Simulation summary

| compound | symmetry | system | functional | result |
|---|---|---|---|---|
| PdCu8B8C31N32 | P1 | - | HSE06 | theoretical band gap Eg 2.74 eV |
| HgCu2SiTe2S2 | C2 | Al_i | r2SCAN, against HSE06's band edges | EC − ED 0.13 eV; deepest defect energy level (above the VBM or below the CBM, whichever is closer) 0.31 eV |